Calculated properties

V_Cu^{0} (next to 4 Cu and 8 Ti) in Ti3AgCu4 in Pmm2 (simulation box of 32 atoms) was studied in PBEsol, where its density of states within about 0.4 eV of the Fermi level equals 0.842 states/eV per atom.
Within PBEsol+DMFT, Pt7Ni in Fm-3m is found to have a largest lasting moment of a d shell in the paramagnet of 0.800 μB and a largest instantaneous moment of a d shell of 1.050 μB.
Nb_Sb (site 1 of 2) in Sc4Sb3Se in Cmmm (1/12 substitution) was studied in r²SCAN+SOC, where its density of states within about 0.4 eV of the Fermi level equals 0.372 states/eV per atom.
Al_Pt^{0} (next to 2 Al, 1 Ge, 4 Pt and 4 Sc) in Sc2Pt4AlGe in Amm2 (24-atom supercell, elemental reference states) was studied in r²SCAN, where its formation energy equals 1.1 eV.
Cd_Ag in Ca4MgAg in P4/mmm (1/4 substitution) was studied in r²SCAN+rVV10, where its substitution energy equals -0.2 eV.
The (010) face of Sr3Pd2Sn3 in C2/m (9.3-Å-thick slab) was studied in HSE06, where its theoretical band gap equals 0.0 eV.
Within SevenNet-0 (machine-learned potential), the (100) face of BaMnAs2O8 in C2/m (12.1-Å-thick slab) (remark: not the ground state) is found to have a surface energy of 1.2 J/m2.
Within LDA, beta-Li3TaO4 (remark: doubtful: it includes the strain energy of another functional's geometry) is found to have a formation energy of -2.9 eV/atom.
ZnGa2SiAs4 in I-42m was studied in rVV10 (remark: doubtful: the gap is so narrow that the bands may be inverted), where its hole mass (harmonic mean over directions) equals 0.050 m_e.
The (100) face of V5Mo7 in C2/m (6.5-Å-thick slab) was studied in r²SCAN, where its mean distance to the nearest neighbour equals 2.599 Å, its distance between the film's outermost nuclei equals 4.354 Å and its shortest distance between two atoms equals 2.563 Å.
V_W^{0} (site 2 of 3) in W5Mo3 in P4/mmm (simulation box of 32 atoms) was studied in OFR2, where its density of states within about 0.4 eV of the Fermi level equals 0.588 states/eV per atom.
Hf_Ti in Ti3Ni2Au3 in P-62m (1/9 substitution) was studied in r²SCAN+rVV10 (remark: doubtful: the average over energy may be far from the value at the Fermi level itself, and can even change the other way), where its density of states within about 0.4 eV of the Fermi level equals 0.725 states/eV per atom.